NpMgPb2O8 [#65] by r2SCAN → ΔE_hull 35 meV per atom, crystal binding energy relative to isolated atoms 4.84 eV/atom, D_calc 8.21 g/cc, formation energy E_f calculated with spin–orbit coupling (SOC) -1.950 eV/atom
Ni9Al2Sn [P4/mmm] by r2SCAN → net spin moment with SOC 2.20 μB per formula unit
PbRb2Br3Cl [#71] by r2SCAN+rVV10 → ΔE_f -1.63 eV/atom
RbNaLaBr5 [C2/c] by r2SCAN+rVV10 → ΔE_hull 105 meV per atom, crystal binding energy relative to isolated atoms 3.72 eV/atom, D_calc 3.51 g/cc
Ni2Ti3Zr2 [#12] by r2SCAN → unscreened intraband plasma energy 2.39 eV, minimum unscreened plasma energy over polarizations 2.11 eV, lowest plasmon frequency 15.64 eV, solar absorptance of an opaque sample 42 %, T_lum (film thickness 10 nm) 22 %, width of the energy range where the principal components of Re ε differ in sign 0.00 eV
Pb2PaMoO6 [C2/m] by r2SCAN+U → ΔE_f -2.38 eV/atom
CuAgSrSe2 [#12] by r2SCAN → atomic volume 22.7 Å³ per atom
MnCuTlS3 [#11] by r2SCAN → Drude plasma frequency 1.91 eV, RMS Fermi velocity 3.02 ×10⁵ m/s, ρλ 44.0 ×10⁻¹⁶ Ω m², minimum plasma energy ħω_p 0.97 eV, maximum plasma energy ħω_p 2.64 eV, electrical resistivity times electron mean free path (ρ·λ) for transport along the best axis 24.2 ×10⁻¹⁶ Ω m²
In2Pd4YBa [#187] by r2SCAN → average partial charge on barium by Bader partitioning 1.24 e, average partial charge on yttrium by Bader partitioning 1.77 e, average partial charge on palladium by Bader partitioning -0.89 e, average partial charge on indium by Bader partitioning 0.28 e
C5H3AgO3 [#14] by r2SCAN+rVV10 → electron effective mass in a direction tilted 3 degrees from the a axis 1.8 m_e, electron effective mass along a direction 3° from the reciprocal axis c* 4.4 m_e, conduction-band effective mass along b 10 m_e
GaPd6Fe [#123] by r2SCAN → incompressibility 180 GPa
Tl3Mg2F7 [I4/mmm] by r2SCAN → nearest-neighbour Mg–F distance 1.97 Å, nearest-neighbour Tl–F distance 2.85 Å
Sb2PoSe2 [#160] by r2SCAN+rVV10 → calculated bandgap 0.52 eV
CuCoHf2Ge2 [#156] by r2SCAN → number of electrons in occupied 5d states per Hf atom 3.2, band center ε_5d − E_F of occupied Hf states -3.25 eV, number of electrons in occupied 3d states per Co atom 8.0, band center ε_3d − E_F of occupied Co states -2.15 eV, number of electrons in occupied 3d states per Cu atom 9.7, band center ε_3d − E_F of occupied Cu states -4.41 eV
SrNbB2O6 [#2] by r2SCAN → strontium electric field gradient (V_zz) -3.52 ×10²¹ V/m², (V_xx − V_yy)/V_zz at the Sr site 0.59, absolute value of the nuclear quadrupole coupling constant of strontium 26.0 MHz, position of the highest-frequency peak in the strontium NQR spectrum 4.20 MHz, niobium electric field gradient (V_zz) 8.07 ×10²¹ V/m², (V_xx − V_yy)/V_zz at the Nb site 0.37
Na2Cd3O4 [C2/m] by r2SCAN+SOC → spin splitting of the valence band 0.00 meV, k-linear spin-splitting coefficient of the valence band 0.00 eV Å, conduction-band spin splitting Δ_c 0.00 meV, spin-splitting strength α in the conduction band 0.00 eV Å
Mn2Ag14Te9 [#2] by r2SCAN+rVV10 → conduction-band effective mass 0.08 m_e
Y3NiAl5 [P-62m] by r2SCAN → reflectance dip wavelength 470 nm, dip reflectivity R_dip 47 %
C26H28CoN4O12 [#2] by r2SCAN+rVV10 → elastic constant C45 -2.9 GPa, elastic constant C46 -7.2 GPa, elastic constant C56 6.7 GPa
Na2MnCr2O6 [C2/m] by r2SCAN+U → ΔE_hull 0.0 meV per atom, D_calc 4.18 g/cc
Mn2CaBaO5 [#123] by r2SCAN+U shifted to the HSE06 gap → refractive index n (λ → ∞) 2.17, high-frequency dielectric constant ε_∞ 4.69, optical constant n at 589 nm 2.26, double refraction at long wavelengths 0.158, Δn at 589 nm 0.191, Abbe number (ν_d) 16
Rh5PtSe8 [#216] by r2SCAN → real part of the dielectric constant at a wavelength of 633 nm 6.1, imaginary part of the relative permittivity at 633 nm 18
Fe2KBr8 [#12] by r2SCAN+U+rVV10 → mean Bader basin volume V_Bader of K 22.4 Å^3, mean Bader basin volume V_Bader of Fe 12.3 Å^3, mean Bader basin volume V_Bader of Br 40.9 Å^3
Ti7Br16 [#14] by r2SCAN+U+rVV10 → elastic constant C44 14.6 GPa, elastic constant C55 9.7 GPa, elastic constant C66 14.9 GPa, elastic constant C15 -0.4 GPa, elastic constant C25 -2.4 GPa, elastic constant C35 -0.3 GPa